MgHf4InN2 (P-6m2, No. 187)
functional: r²SCAN
elastic shear modulus: 87.5 GPa
Young modulus: 216 GPa
Poisson's ratio ν: 0.23
ρ: 10.8 g/cc
bulk modulus: 135 GPa
universal elastic anisotropy index: 0.14